DFT results

Compound & Theory & Remark & Result \\
\hline
GeO₂ (dopant: Al, doping density: 10^15.5/cm³, growth: 700 °C at anion share 1) & VASP (PBEsol) & - & EF at room temperature 0.246 eV; supersaturation of the dopant -1.62 eV \\
ZnO, doped with 10^15 cm⁻³ Li, grown at 725 °C with anion share 1 and 10^−2 bar of hydrogen & our DFT code (r2SCAN) & hydrogen from H2 or its compound with the anion, whichever gives it the lower chemical potential & EF at room temperature 0.295 eV; acceptor level above the valence band maximum 0.234 eV; solid solubility as log10(atoms/cm³) 20.55; supersaturation of the dopant -1.64 eV \\
magnesium-doped GaN with a dopant concentration of 10^17.8 cm⁻³, annealed at 900 °C after growth at 900 °C, an anion share of 1 and a hydrogen partial pressure of 10^0 bar & our DFT code (r2SCAN) & hydrogen from H2 or its compound with the anion, whichever gives it the lower chemical potential & EF at room temperature 0.180 eV; acceptor level above the valence band maximum 0.218 eV \\